DFT results

- Cd3ZnSTe2Se in Pm, No. 6: PBEsol bulk modulus B_0 48 GPa
- strontium iron osmium oxide (SrFeOsO6) in P312, No. 149: PBEsol (remark: doubtful) bulk modulus B_0 108 GPa
- C8N4H24BrCl in P21, No. 4: MACE-MPA-0 (machine-learned potential) bulk modulus B_0 10 GPa
- BeZn3SeTe3 in Cm, No. 8: r²SCAN bulk modulus B_0 55 GPa
- K2Li4SbAs in Pmm2, No. 25: LDA bulk modulus B_0 22 GPa
- Ba-Pd-Ga compound BaPdGa in P63/mmc, No. 194: PET-OMat-S (machine-learned potential) bulk modulus B_0 42 GPa
- MgSbSe2I in C2/m, No. 12: PBEsol bulk modulus B_0 34 GPa
- Mg-Ir-Sn compound MgIr2Sn2 in P-3m1, No. 164: PET-OMat-S (machine-learned potential) bulk modulus B_0 118 GPa